## high quartz (silicon(IV) oxide)
PET-OMat-S (machine-learned potential) results
ΔE relative to P3221: 6.05 meV per atom